Task: estimate the r²SCAN result for the V-Ru compound V8Ru (I4/mmm, #139).
Answer: optical absorption per unit volume of a small spherical particle in water between 400 and 700 nm 9.4 μm²/μm³ and optical absorption per unit volume of a small spherical particle in water between 700 and 1350 nm 4.8 μm²/μm³